[r2SCAN molecular dynamics] Si(111), with one H on each top Si atom, recoil ejection of Si from the surface, kick along the outward normal to the Si atom, which has 4 Si-Si bonds to the surface and lies 2.26 Å below the highest atom, 1.15 nm² cell at 0 K, one trajectory after a recoil of 13.28 eV: atomic-sphere magnetic moment of the Si at t = 5.74 fs = 0.00 μ_B, atomic-sphere magnetic moment of the Si at t = 11.88 fs = 0.00 μ_B, atomic-sphere magnetic moment of the Si at t = 17.35 fs = 0.20 μ_B, atomic-sphere magnetic moment of the Si at t = 24.35 fs = 0.19 μ_B, atomic-sphere magnetic moment of the Si at t = 30.72 fs = 0.02 μ_B, atomic-sphere magnetic moment of the Si at t = 39.22 fs = 0.00 μ_B